Simulation summary

At the r²SCAN level, cubic antiperovskite Ca3GeO in Pm-3m shows a total magnetic moment per atom of 0.0 Bohr magnetons per atom.
At the vdW-DF3-opt2 level, strontium hydride iodide in P4/nmm shows a total magnetic moment per atom of 0.0 Bohr magnetons per atom.
At the r²SCAN level, CuNiO3 in R-3 shows a total magnetic moment per atom of 0.2 Bohr magnetons per atom.
At the r2SCAN+rVV10 level, LaSn2O3I in Pmma shows a total magnetic moment per atom of 0.0 Bohr magnetons per atom.